| crystal | system | theory | remark | result |
|---|---|---|---|---|
| N diffusion along the coincidence interface of Mo(110) with N-terminated WC-type TaN(0001) | 15:14 coincidence cell, rotation angle 0.4°, TaN strained by 1.4% and -0.7% | DFT-PBEsol | the same calculation in r2SCAN missed its lab check; an idealized interface | energy barrier for interstitial nitrogen migration parallel to [-111] 2.35 eV; energy barrier for interstitial nitrogen migration parallel to [1-12] 2.35 eV |
| N diffusion along the Σ3 (111)[1-10] symmetric tilt grain boundary in bcc Ta | - | RPBE | the same calculation in r2SCAN missed its lab check | energy barrier for interstitial nitrogen migration parallel to [1-10] 2.22 eV; energy barrier for interstitial nitrogen migration parallel to [11-2] 2.22 eV |
| N diffusion along the Σ9 (114)[1-10] symmetric tilt grain boundary in fcc Rh | - | DFT (r2SCAN) | this method missed its lab check | energy barrier for interstitial nitrogen migration parallel to [1-10] 1.08 eV; energy barrier for interstitial nitrogen migration parallel to [22-1] 1.98 eV |
| diffusion of N along the coincidence interface between Cu(111) and Ti-terminated TiN(111) | 4:3 coincidence cell, rotation angle 30°, TiN strained by -2.4% and -2.4% | DFT (r2SCAN) | this method missed its lab check; an idealized interface | energy barrier for interstitial nitrogen migration parallel to [-101] 0.84 eV; energy barrier for interstitial nitrogen migration parallel to [1-21] 0.84 eV |